{"compound": "P4/mbm Hf3Si2(100) on Fd-3m La2Zr2O7(110)", "method": "r2SCAN+rVV10 with HSE06 band edges", "remark": "this method failed a lab check: a barrier's change between two metals on one substrate", "electron barrier [eV]": 1.59, "hole barrier [eV]": 3.96}
{"compound": "monolayer GeSe on NiAl(110)", "method": "r2SCAN+rVV10 with HSE06 band edges", "remark": "the sheet didn't stay whole; this method failed a lab check: a barrier's change between two contacts, against spectra", "electron barrier [eV]": 1.173, "hole barrier [eV]": 0.697}
{"compound": "WNi4/InGaP2(001) Schottky junction", "method": "r2SCAN with HSE06 band edges", "remark": "this method failed its lab check", "electron barrier [eV]": 0.71, "hole barrier [eV]": 1.02}
{"compound": "potassium/SiGe(110) Schottky junction", "method": "r2SCAN with HSE06 band edges", "electron barrier [eV]": 0.79, "hole barrier [eV]": 0.24}